First-principles data

compound  space group  theory  result
Li5AsS4Br2  Amm2  r²SCAN shifted to the HSE06 gap  index of refraction for a-polarized light (589 nm) 2.05; index of refraction for b-polarized light (589 nm) 2.09; refractive index at 589 nm for light polarized along c 2.12
CsMnGa2(PO4)3·2H2O  C2/c  r²SCAN+U shifted to the HSE06 gap  refractive index at 589 nm nearly normal to the ab plane 1.61; real part of the refractive index at 589 nm with the electric field 4° off the a axis 1.63; index of refraction for b-polarized light (589 nm) 1.64
Li2C2O2N8·4H2O  P-1  r²SCAN+rVV10 shifted to the HSE06 gap  real part of the refractive index at 589 nm with the electric field 52° off the a axis 1.47; n(589 nm) at 39° from the b axis 1.86; refractive index at 26° from [001] at a wavelength of 589 nm 1.89
Sr2RhH5  I4mm  r²SCAN shifted to the HSE06 gap  n(E ⊥ c) at 589 nm 1.92; refractive index at 589 nm for light polarized along c 2.28
Ag2ZrF8  P-3m1  r²SCAN shifted to the HSE06 gap  n(E ⊥ c) at 589 nm 1.67; refractive index at 589 nm for light polarized along c 3.78
KInTi2O6  C2/c  r²SCAN shifted to the HSE06 gap  refractive index at 31° from [001] at a wavelength of 589 nm 1.90; real part of the refractive index at 589 nm with the electric field 47° off the a axis 1.93; index of refraction for b-polarized light (589 nm) 1.97
LiPdRhF6  P-31c  r²SCAN shifted to the HSE06 gap  n(E ⊥ c) at 589 nm 1.92; refractive index at 589 nm for light polarized along c 1.95
CaAl2S4  Cccm  r²SCAN shifted to the HSE06 gap  index of refraction for a-polarized light (589 nm) 2.24; index of refraction for b-polarized light (589 nm) 2.17; refractive index at 589 nm for light polarized along c 2.17
Ba3In2O4S2  I4/mmm  r²SCAN shifted to the HSE06 gap  n(E ⊥ c) at 589 nm 2.33; refractive index at 589 nm for light polarized along c 2.46
FrCmPo2  R-3m  r²SCAN+rVV10 shifted to the HSE06 gap  n(E ⊥ c) at 589 nm 3.45; refractive index at 589 nm for light polarized along c 3.10
C14H12ClNO2S  P-1  r²SCAN+rVV10 shifted to the HSE06 gap  n(589 nm) at 34° from the b axis 1.79; real part of the refractive index at 589 nm with the electric field 31° off the a axis 1.85; refractive index at 31° from [001] at a wavelength of 589 nm 1.99
CaV2O4  Fddd  r²SCAN+U shifted to the HSE06 gap  index of refraction for a-polarized light (589 nm) 2.13; index of refraction for b-polarized light (589 nm) 2.17; refractive index at 589 nm for light polarized along c 2.03
RhNbO4  I41md  r²SCAN shifted to the HSE06 gap  n(E ⊥ c) at 589 nm 2.87; refractive index at 589 nm for light polarized along c 2.91
BaV3(BO3)4  P1  r²SCAN+U shifted to the HSE06 gap  refractive index at 41° from [001] at a wavelength of 589 nm 1.26; real part of the refractive index at 589 nm with the electric field 37° off the a axis 1.51; refractive index at 51° from [001] at a wavelength of 589 nm 1.89
C11H11N3O3  P21  r²SCAN+rVV10 shifted to the HSE06 gap  index of refraction for b-polarized light (589 nm) 1.74; index of refraction for a-polarized light (589 nm) 1.97; refractive index n for 589 nm light polarised normal to (001) 2.42
Cs2MgZnAs2  Ibam  r²SCAN+rVV10 shifted to the HSE06 gap  index of refraction for a-polarized light (589 nm) 3.31; index of refraction for b-polarized light (589 nm) 2.97; refractive index at 589 nm for light polarized along c 3.35
C13H11BrN2O  P-1  r²SCAN+rVV10 shifted to the HSE06 gap  real part of the refractive index at 589 nm with the electric field 28° off the a axis 1.70; n(589 nm) at 26° from the b axis 1.89; refractive index at 26° from [001] at a wavelength of 589 nm 2.13
CeGdAl2O6  Imm2  r²SCAN+U shifted to the HSE06 gap  index of refraction for a-polarized light (589 nm) 1.98; index of refraction for b-polarized light (589 nm) 1.97; refractive index at 589 nm for light polarized along c 2.00
C16H6N4O4  P21  r²SCAN+rVV10 shifted to the HSE06 gap  real part of the refractive index at 589 nm with the electric field 22° off the a axis 1.77; refractive index at 20° from [001] at a wavelength of 589 nm 2.93; index of refraction for b-polarized light (589 nm) 3.47
C10H14O4  C2  r²SCAN+rVV10 shifted to the HSE06 gap  index of refraction for b-polarized light (589 nm) 1.59; real part of the refractive index at 589 nm with the electric field 38° off the a axis 1.60; refractive index at 41° from [001] at a wavelength of 589 nm 1.63
KLuSiS4  P21  r²SCAN shifted to the HSE06 gap  refractive index at 589 nm nearly normal to the ab plane 2.15; index of refraction for b-polarized light (589 nm) 2.20; real part of the refractive index at 589 nm with the electric field 3° off the a axis 2.26
Ba4Y2Cu6O13  Fmmm  r²SCAN shifted to the HSE06 gap  index of refraction for a-polarized light (589 nm) 2.59; index of refraction for b-polarized light (589 nm) 3.40; refractive index at 589 nm for light polarized along c 2.23
RhI3  R-3  r²SCAN shifted to the HSE06 gap + SOC  n(E ⊥ c) at 589 nm 4.09; refractive index at 589 nm for light polarized along c 3.69
AgBi(SeO4)2  I-4  r²SCAN shifted to the HSE06 gap + SOC  n(E ⊥ c) at 589 nm 2.20; refractive index at 589 nm for light polarized along c 2.19
Mg2NbN3  Cmc21  r²SCAN shifted to the HSE06 gap  index of refraction for a-polarized light (589 nm) 2.44; index of refraction for b-polarized light (589 nm) 2.33; refractive index at 589 nm for light polarized along c 2.37
KAgHfSeS2  P21/m  r²SCAN shifted to the HSE06 gap  real part of the refractive index at 589 nm with the electric field 20° off the a axis 2.54; index of refraction for b-polarized light (589 nm) 2.83; refractive index at 38° from [001] at a wavelength of 589 nm 2.91
LiMnIn2Cl5  Cmc21  r²SCAN+U+rVV10 shifted to the HSE06 gap  index of refraction for a-polarized light (589 nm) 2.34; index of refraction for b-polarized light (589 nm) 2.14; refractive index at 589 nm for light polarized along c 2.14
ZnSnP2  P-4m2  r²SCAN shifted to the HSE06 gap  n(E ⊥ c) at 589 nm 3.57; refractive index at 589 nm for light polarized along c 3.66
C6H4F2  P21/c  r²SCAN+rVV10 shifted to the HSE06 gap  refractive index at 15° from [001] at a wavelength of 589 nm 1.52; index of refraction for b-polarized light (589 nm) 1.83; real part of the refractive index at 589 nm with the electric field 26° off the a axis 1.86
Cs3Ba2PuO6  C2/m  r²SCAN shifted to the HSE06 gap  refractive index at 589 nm nearly normal to the ab plane 1.89; real part of the refractive index at 589 nm with the electric field 3° off the a axis 1.92; index of refraction for b-polarized light (589 nm) 1.93
C4H6N10  P21/c  r²SCAN+rVV10 shifted to the HSE06 gap  real part of the refractive index at 589 nm with the electric field 32° off the a axis 1.59; index of refraction for b-polarized light (589 nm) 2.98; refractive index at 47° from [001] at a wavelength of 589 nm 3.05
CaYAgTe2Se  Cmcm  r²SCAN+rVV10 shifted to the HSE06 gap  index of refraction for a-polarized light (589 nm) 3.45; index of refraction for b-polarized light (589 nm) 3.53; refractive index at 589 nm for light polarized along c 3.14